formula, space group, theory, result
MoV2B6, #191, PET-OMAD-S (machine-learned potential), C44 203.7 GPa; Hill-averaged Poisson ratio 0.212; aggregate compressional wave velocity V_P 9.164 km s⁻¹; polycrystalline transverse sound velocity 5.542 km s⁻¹; θ_D from the mean sound velocity 912.8 K
Pd5AlGe, #123, MACE-MPA-0 (machine-learned potential), C44 74.62 GPa; Hill-averaged Poisson ratio 0.331; aggregate compressional wave velocity V_P 4.920 km s⁻¹; polycrystalline transverse sound velocity 2.470 km s⁻¹; θ_D from the mean sound velocity 330.0 K
LaRu2Si2B, #123, PET-OMat-S (machine-learned potential), C44 74.14 GPa; Hill-averaged Poisson ratio 0.236; aggregate compressional wave velocity V_P 6.347 km s⁻¹; polycrystalline transverse sound velocity 3.732 km s⁻¹; θ_D from the mean sound velocity 491.8 K
HfNb3C2N2, #156, MACE-MPA-0 (machine-learned potential), C44 97.81 GPa; Hill-averaged Poisson ratio 0.304; aggregate compressional wave velocity V_P 6.633 km s⁻¹; polycrystalline transverse sound velocity 3.521 km s⁻¹; θ_D from the mean sound velocity 518.0 K
Hg8SeTe7, #156, Stillinger-Weber (force field), C44 13.35 GPa; Hill-averaged Poisson ratio 0.346; aggregate compressional wave velocity V_P 2.789 km s⁻¹; polycrystalline transverse sound velocity 1.352 km s⁻¹; θ_D from the mean sound velocity 141.1 K
Nb4AuC2S, P-6m2, MACE-MPA-0 (machine-learned potential), C44 78.95 GPa; Hill-averaged Poisson ratio 0.303; aggregate compressional wave velocity V_P 5.434 km s⁻¹; polycrystalline transverse sound velocity 2.887 km s⁻¹; θ_D from the mean sound velocity 392.7 K
In4AlN4Sb, #160, PET-OMat-S (machine-learned potential), C44 28.55 GPa; Hill-averaged Poisson ratio 0.335; aggregate compressional wave velocity V_P 4.622 km s⁻¹; polycrystalline transverse sound velocity 2.301 km s⁻¹; θ_D from the mean sound velocity 292.0 K
Nb2V3Al, #166, PET-OMAD-S (machine-learned potential), C44 70.00 GPa; Hill-averaged Poisson ratio 0.337; aggregate compressional wave velocity V_P 5.898 km s⁻¹; polycrystalline transverse sound velocity 2.923 km s⁻¹; θ_D from the mean sound velocity 397.2 K
CaRh2GaSi, #107, PET-OMat-S (machine-learned potential), C44 49.71 GPa; Hill-averaged Poisson ratio 0.281; aggregate compressional wave velocity V_P 5.103 km s⁻¹; polycrystalline transverse sound velocity 2.819 km s⁻¹; θ_D from the mean sound velocity 358.1 K
Ca2ZnSnN, #123, MACE-MPA-0 (machine-learned potential), C44 45.30 GPa; Hill-averaged Poisson ratio 0.216; aggregate compressional wave velocity V_P 5.122 km s⁻¹; polycrystalline transverse sound velocity 3.083 km s⁻¹; θ_D from the mean sound velocity 367.9 K
Zr2Ti3WC6, P4/mmm, PET-MAD-S 1.6 (machine-learned potential), C44 142.7 GPa; Hill-averaged Poisson ratio 0.220; aggregate compressional wave velocity V_P 8.001 km s⁻¹; polycrystalline transverse sound velocity 4.795 km s⁻¹; θ_D from the mean sound velocity 704.9 K
CaY2SnC, #123, PET-MAD-S 1.6 (machine-learned potential), C44 56.68 GPa; Hill-averaged Poisson ratio 0.166; aggregate compressional wave velocity V_P 5.741 km s⁻¹; polycrystalline transverse sound velocity 3.634 km s⁻¹; θ_D from the mean sound velocity 414.4 K
LiYSe2, #164, PET-OMAD-S+D3(BJ) (machine-learned potential), C44 26.69 GPa; Hill-averaged Poisson ratio 0.217; aggregate compressional wave velocity V_P 4.219 km s⁻¹; polycrystalline transverse sound velocity 2.538 km s⁻¹; θ_D from the mean sound velocity 301.9 K
SrLaPd2As2, #164, PET-OMat-S (machine-learned potential), C44 25.82 GPa; Hill-averaged Poisson ratio 0.334; aggregate compressional wave velocity V_P 3.957 km s⁻¹; polycrystalline transverse sound velocity 1.976 km s⁻¹; θ_D from the mean sound velocity 230.3 K
HfRuCoZn, F-43m, PBEsol, C44 86.11 GPa; direction-averaged Drude plasma frequency 4.270 eV; direction-averaged ρλ 9.266 10⁻¹⁶ Ω m²; Hill-averaged Poisson ratio 0.338; aggregate compressional wave velocity V_P 4.896 km s⁻¹; polycrystalline transverse sound velocity 2.420 km s⁻¹
BaAg3Ge, I4mm, PET-OMAD-S (machine-learned potential), C44 19.49 GPa; Hill-averaged Poisson ratio 0.374; aggregate compressional wave velocity V_P 3.278 km s⁻¹; polycrystalline transverse sound velocity 1.472 km s⁻¹; θ_D from the mean sound velocity 173.9 K